{"formula": "triclinic Au2In22Ge9S44", "sg": "#2", "xc": "r²SCANh", "calculated band gap [eV]": 0.1}